Within r2SCAN, Al3Sb/a-HfO2 (remark: a learned potential made the glass; this method failed a lab check: effective work function on HfO₂) is found to have an effective work function of 3.473 eV.
Within r2SCAN, crystalline Ru/a-Al2O3, interfacial oxygen 4.5 nm⁻² (remark: a learned potential made the glass; this method failed its lab check) is found to have an effective work function of 5.493 eV.